Calculated properties

Compound & Case & Functional & Remark & Ground-state Bader charge of Hf [e] & Bader charge on core-ionised Hf, counting the hole's positive charge [e] & Increase in the adsorbate's Bader electron population with the core hole (an overestimate of the charge transfer) \\
\hline
OH-terminated amorphous HfO₂ (6.7 OH nm⁻²) & Hf atom (in C7H11HfN; bonded to N and 5 C, and to 3 O of the surface) of the adsorbed product of the step O-H* + O-Hf(C5H5)(NMe2)2* → (O)2Hf(C5H5)(NMe2)* + HNMe2 (earlier: HfCp(NMe2)3 binds at O-H and loses NMe2 as HNMe2), coverage 0.84 per nm² & r2SCAN on r2SCAN+rVV10 geometries & one small patch, and a learned potential made the glass; the product may have lower forms & 2.44 & 2.48 & 0.48 \\